First-principles data

| compound | space group | method | result |
|---|---|---|---|
| Bi1 Ca2 Cs2 Sb1 | P4mm, tetragonal | r2SCAN+rVV10 | crystallographic density Dx 4.31 g/cm³; energy above the convex hull of competing phases 1 meV atom⁻¹; cohesive energy Ec 2.87 eV/atom |
| C27 Sm1 Ta26 | P3̄m1, trigonal | DFT (r2SCAN) | B0 328 GPa |
| (010) Be1 S4 Zn3 surface | Pmn2₁, orthorhombic | r2SCAN+rVV10 | surface energy 0.65 J/m2 |
| BiSbO2S | P21/c | r2SCAN+D4 | net spin moment 0.00 Bohr magnetons per atom |